Calculated properties

A freestanding sheet of Pt₃Se₄S₂ was studied in r2SCAN, where its E_vac − E_CBM equals 4.48 eV.
The (11-20) surface of ZnSiSb2 in P3m1 (4.3 Å film) was studied in LDA, where its E_vac − E_CBM equals 4.32 eV.
a MgZnSSe(11-20) slab in P3m1 (4.0 Å thick layer) was studied in r2SCAN, where its E_vac − E_CBM equals 2.98 eV.
Within WC, a sheet of SiAs is found to have an E_vac − E_CBM of 3.69 eV.
a t-HfO₂(1 0 0) slab (5.4 Å thick layer) was studied in HSE06@PBE, where its E_vac − E_CBM equals 1.75 eV. In experiments on HfO2 (phase not stated), the electron affinity is 2.7 eV.
Within PBEsol, an Ag₂InGaSe₄(1 0 0) slab in I-4 (12.0 Å thick layer) is found to have an E_vac − E_CBM of 5.23 eV.
A freestanding sheet of SnGeSeTe in Pm (3 layers thick) was studied in LDA (remark: doubtful), where its E_vac − E_CBM equals 3.71 eV.
Within PBEsol, a rhombohedral perovskite BiAlO₃(11-20) slab (10.8 Å thick layer) is found to have an E_vac − E_CBM of 3.47 eV.
Within LDA, an InGaO₃(0001) slab in R-3 (4.7 Å thick layer) is found to have an E_vac − E_CBM of 4.45 eV.
Within PBE+D3(BJ), the (010) surface of PbSn3O8 in Cmmm (10.3 Å film) is found to have an E_vac − E_CBM of 6.84 eV.
Within PBE+D3(BJ), a freestanding sheet of CrI₂ in Cmc2₁ (2 layers thick) is found to have an E_vac − E_CBM of 4.31 eV.
Within r2SCAN, a Mg₂SnO₄(1 0 0) slab in Pbam (10.4 Å thick layer) is found to have an E_vac − E_CBM of 4.38 eV.
The (110) surface of zinc-blende CdTe in F-43m (6.9 Å film) was studied in r2SCAN, where its E_vac − E_CBM equals 3.50 eV. As measured, CdTe (zinc blende, F-43m) has an electron affinity of 4.3 eV.
Within r2SCAN, a sheet of SnSb2Te4 is found to have an E_vac − E_CBM of 4.21 eV.
Within r2SCAN, a freestanding sheet of ordered GaSe₀.₅S₀.₅ (remark: doubtful) is found to have an E_vac − E_CBM of 3.49 eV.
an YAlO₃(11-20) slab in R-3c (10.5 Å thick layer) was studied in r2SCAN, where its E_vac − E_CBM equals 2.05 eV.